HfZrSe3Te in C2/m / rVV10 / computed highest occupied to lowest unoccupied eigenvalue gap: 0.000 eV